DFT results

| compound | symmetry | case | method | surface energy per unit area [J/m^2] |
|---|---|---|---|---|
| LiSn$_{4}$Se$_{5}$ | No. 87 | (310) slab | r²SCAN+rVV10 | 0.36 |
| thortveitite-type In2Ge2O7 | C2/m | (110) surface | DFT-r2SCAN | 0.97 |
| Ag$_{2}$CdSiTeS$_{3}$ | No. 8 | (111) slab | DFT-r2SCAN | 0.33 |
| B2 RuGa | No. 221 | (221) slab | r²SCAN+rVV10 | 2.50 |
| Sc$_{3}$S$_{2}$ | No. 186 | (10-10) slab | r²SCAN+rVV10 | 1.07 |
| Sm$_{2}$Co$_{5}$Ga$_{2}$ | No. 166 | (01-18) slab | DFT-r2SCAN | 1.60 |
| Zr$_{5}$Sb$_{3}$S | No. 193 | (11-22) slab | r²SCAN+rVV10 | 1.28 |
| ZrBe$_{8}$Sn$_{7}$As$_{12}$P$_{4}$ | No. 1 | (1-11) slab | DFT-r2SCAN | 0.88 |
| Ba$_{2}$BiSbO$_{6}$ | No. 148 | (11-20) slab | DFT-r2SCAN | 0.70 |
| CaAgP | No. 194 | (10-13) slab | DFT-r2SCAN | 0.89 |
| C11b niobium disilicide | - | (103) slab | DFT-r2SCAN | 1.82 |
| SrPdSn3 | I4mm | (101) surface | DFT-r2SCAN | 0.67 |